HSE06 run on indium(II) telluride (InTe), nanosheet finished: valence band maximum below the vacuum level = 5.8 eV
PBEsol run on CrPS4, sheet, +0.5% biaxial strain in its plane finished: valence band maximum below the vacuum level = 5.7 eV
PBE run on GeSb2Se2Te2, nanosheet (remark: doubtful) finished: valence band maximum below the vacuum level = 4.6 eV
SCAN run on bismuth trisulfide (Bi2S3), nanosheet, strained +2% along both in-plane axes finished: valence band maximum below the vacuum level = 6.2 eV
PBEsol run on elemental phosphorus (P), nanosheet, uniaxial strain of +0.8% parallel to the shortest primitive vector finished: valence band maximum below the vacuum level = 4.9 eV
PBEsol run on indium gallium selenide (In5GaSe6), nanosheet (remark: doubtful) finished: valence band maximum below the vacuum level = 5.9 eV
PBEsol run on BrClHf2N2, nanosheet (remark: doubtful) finished: valence band maximum below the vacuum level = 6.3 eV
PBE run on WMoO6, sheet, +1.5% uniaxial strain along a shortest lattice vector, other dimensions held (remark: doubtful) finished: valence band maximum below the vacuum level = 8.1 eV
r²SCAN run on aluminium monotelluride (AlTe), nanosheet finished: valence band maximum below the vacuum level = 5.0 eV
HSE03 run on Sb2Te3, sheet, +6% biaxial strain in its plane finished: valence band maximum below the vacuum level = 5.5 eV
PBE run on indium(II) selenide (InSe), nanosheet, strained +0.75% along both in-plane axes finished: valence band maximum below the vacuum level = 5.9 eV
PBE run on arsenic(III) selenide (As2Se3), nanosheet finished: valence band maximum below the vacuum level = 5.2 eV